Calculated properties

| Crystal | System | Method | Remark | Cu 2p BE shift with respect to CuCl vapour (energy zero: a-InGaZnO4 valence band maximum for the solid, vacuum level for the vapour) [eV] |
|---|---|---|---|---|
| amorphous SiO2 on an amorphous InGaZnO4 substrate (structural model 2) | added Cu atom (bonded to 2 O at 1.82 to 1.87 Å and 1 H at 2.04 Å; 4.7 Å into the amorphous InGaZnO4 from the interface) at Cu on Ga's site with added H (charge -1; 3.7 Å into the amorphous InGaZnO4 from the interface) in a stack | PBEsol ΔSCF on HSE06 geometries | atoms' shifts narrowly missed their lab check; one small model of the interface; includes a wider rearrangement of the stack; a lower structure may be missing | -9.11 |